Calculated properties

Formula & Case & Method & Remark & Result \\
\hline
Al(N(CH3)2) adsorbed on Mo(110) & - & r2SCAN+rVV10//rev-vdW-DF2 & the same calculation in rev-vdW-DF2 missed its lab check & formation energy (against Al(s), CH4(g), NH3(g) and H2(g)) 0.33 eV \\
Ru(cyclo[C(CHCH3)CHCHCHCH])(dmpd) adsorbed on Ru(0001) & dmpd: 2,4-dimethylpentadienyl & r2SCAN+rVV10//rev-vdW-DF2 & the same calculation in rev-vdW-DF2 missed its lab check & formation energy (against Ru(s), CH4(g) and H2(g)) 11.57 eV \\
interstitially incorporated O$_{2}$ molecule in amorphous-phase InGaZnO$_{4}$ & site next to a void, relaxing at q = 0 to triplet O$_{2}$ with no O–metal bonds, Fermi level at the CBM, referenced to gas-phase O$_{2}$ & DFT (r2SCAN) & a learned potential made the glass; not checked against measurements, and a related check on crystals missed; without dispersion; one site in one model & formation energy (charge -1) 0.05 eV; formation energy (charge -2) -0.05 eV \\
Rh(CO)3 adsorbed on Rh(111) & - & r2SCAN+rVV10//rev-vdW-DF2 & the same calculation in rev-vdW-DF2 missed its lab check; the slab's lower magnetic state isn't used & formation energy (against Rh(s), CH4(g), H2O(g) and H2(g)) 3.69 eV \\
intact O$_{2}$ molecule in the interstitial space of amorphous In–Ga–Zn oxide (In/Ga/Zn = 1/1/4) & at a site beside a void where it rests at charge 0 as a triplet O2 molecule, with O bonded to Zn at 2.41 Å, and O bonded to Zn at 2.22 Å, Fermi level at the conduction band minimum, against O2 gas & hybrid DFT (HSE06) & a learned potential made the glass; not checked against measurements, and a related check on crystals missed; without dispersion; one site in one model & formation energy (charge 0) 0.81 eV; formation energy (charge -1) -0.14 eV; formation energy (charge -2) -0.07 eV \\
Mo(CO)5 adsorbate on the Si termination of hexagonal MoSi2(10-11) & - & optB88-vdW//rev-vdW-DF2 & the same calculation in rev-vdW-DF2 missed its lab check; the surface itself rearranges & formation energy (against Mo(s), CH4(g), H2O(g) and H2(g)) 7.48 eV \\